Computed values

Compound; Symmetry; Functional; Static relative permittivity supplied to AMSET; Effective polar phonon energy [meV]
BeCdSi2P4; I-4; phonons at Γ and the response to a field (r2SCAN); 11.2; 54